Calculated properties

Crystal, Functional, Specific grain boundary resistance [fΩ m²]
Σ7 (123) CSL boundary in molybdenum with solute O in interstitial void 1, "r²SCAN (CP2K, on a learned potential's structure, transmission mesh ang: 130)", 1.108
a (10-13) grain boundary in Ru with C in hole 1, "LDA (CP2K, on a learned potential's structure, grid ry: 600, mesh ang: 28, transmission mesh ang: 130)", 0.377
Cl-decorated Σ3(111) GB in W (interstitial position 3), "r²SCAN (our DFT code, on a learned potential's structure, lead ang: 30, mesh ang: 30, transmission mesh ang: 130)", 2.006
"(11-23) GB in Ru with S occupying interstitial sites 1 and 2, the expanded Ru site vacant and C substituting for Ru at the compressed site", "r²SCAN (CP2K, on a learned potential's structure, mesh ang: 28, transmission mesh ang: 130)", 0.994
a Σ19(331) grain boundary in Co with F for its roomy atom, "r²SCAN (our DFT code, cutoff ev: 600, lead ang: 28)", 1.544
second configuration of the Cu Σ5(100) twist GB, "LDA (SIESTA, unrelaxed, basis: double-ζ polarised, mesh ang: 28, transmission mesh ang: 130)", 0.188
Σ = 5 (210) boundary in iridium containing silicon in interstitial void 1, "LDA (CP2K, on a learned potential's structure, grid ry: 600, mesh ang: 28, transmission mesh ang: 130)", 0.653
Σ = 11 (113) boundary in copper with oxygen on the large-volume substitutional site and the small-volume site vacant in a supercell 3 times the base cell, "LDA (CP2K, on a learned potential's structure)", 0.538
"Σ9(221) Rh grain boundary with B segregated to interstitial site 1, N to site 2 and S to site 3", "LDA (CP2K, on a learned potential's structure, mesh ang: 28, transmission mesh ang: 130)", 0.85
(11-22) GB in Ru with S and O interstitials at sites 1 and 3 respectively, "r²SCAN (CP2K, on a learned potential's structure, mesh ang: 28, transmission mesh ang: 130)", 0.849
Mo Σ5(210) STGB, "r²SCAN (CP2K, on a learned potential's structure, mesh ang: 28, transmission mesh ang: 130)", 0.853
S-doped Mo Σ19(116) grain boundary (interstitial site 1), "LDA (CP2K, on a learned potential's structure, mesh ang: 28, transmission mesh ang: 130)", 1.142
Σ27(115) Rh GB with Si_Rh at the small-volume site, "r²SCAN (CP2K, on a learned potential's structure, mesh ang: 28, transmission mesh ang: 130)", 0.606
Σ3(111) GB in Rh with P segregated to one large-volume and one small-volume substitutional site per 2-fold supercell, "r²SCAN (our DFT code, on a learned potential's structure, mesh ang: 28, transmission mesh ang: 130)", 1.284
B-doped Co Σ11(113) GB (interstitial site 1), "r²SCAN (our DFT code, cutoff ev: 600, lead ang: 28, mesh ang: 32, transmission mesh ang: 130)", 0.579
"W Σ11(332) GB with co-segregated interstitial B (site 2), interstitial N (site 3) and substitutional Si (loose site)", "r²SCAN (our DFT code, on a learned potential's structure, mesh ang: 28, transmission mesh ang: 130)", 2.306
C-doped Rh Σ11(113) GB (interstitial site 1), "r²SCAN (CP2K, on a learned potential's structure, mesh ang: 28, transmission mesh ang: 130)", 0.424
Mo Σ19(116) GB with interstitial P (site 1) and O (site 2) plus substitutional O (compressed site), "r²SCAN (our DFT code, on a learned potential's structure, lead ang: 30, mesh ang: 28, transmission mesh ang: 130)", 1.343
Ir Σ19(331) GB with F substituting for Ir at the open site, "LDA (CP2K, on a learned potential's structure, grid ry: 600, mesh ang: 28, transmission mesh ang: 130)", 1.043
(10-12) grain boundary of ruthenium, "LDA (CP2K, on a learned potential's structure, mesh ang: 28, transmission mesh ang: 130)", 0.539
Σ13(510) grain boundary in Cu with a vacancy at the loose site and substitutional S at the tight site, "LDA (CP2K, on a learned potential's structure)", 0.479
a Σ17(410) grain boundary in Cu with C in hole 3, "LDA (SIESTA, on a learned potential's structure, basis: double-ζ polarised, mesh ang: 28, reach ang: 12, transmission mesh ang: 130)", 0.518
a Σ3(111) grain boundary in Mo with C in hole 1, "r²SCAN (our DFT code, on a learned potential's structure, cutoff ev: 650, lead ang: 30, mesh ang: 28, transmission mesh ang: 130)", 1.134
"Σ11(113) grain boundary in Ir with Si in hole 1 and C in hole 2 and B in hole 3, in a 2-fold cell", "r²SCAN (CP2K, on a learned potential's structure, mesh ang: 28, transmission mesh ang: 130)", 1.003